Computed values

Formula  System  Functional  Remark  A_iso(⁵⁷Fe) [MHz]  Iron-57 axial hyperfine constant (A∥ − A_iso)/2 [MHz]
gallium(III) nitride  P_N–Fe_Ga complex, charge 0, spin 5/2, about C3v symmetry, nucleus: Fe with 3 N at 1.95 Å and 1 P at 2.25 Å, part of the defect and with the most spin  PBEsol on HSE06 geometries  transition-metal guests' couplings missed their lab check; the orbital term is left out, and may be large  -8.83  -0.46
monoclinic gallia  S_O–Fe_Ga complex, charge +2, spin 5/2, on the O site with 3 Ga at a mean 1.91 Å and the Ga site with 6 O at a mean 2.00 Å, about C1 symmetry, nucleus: Fe with 5 O at 1.94 to 2.10 Å and 1 S at 2.63 Å, part of the defect and with the most spin  PBEsol on HSE06 geometries  transition-metal guests' couplings missed their lab check; the orbital term is left out, and may be large  -14.7  -0.29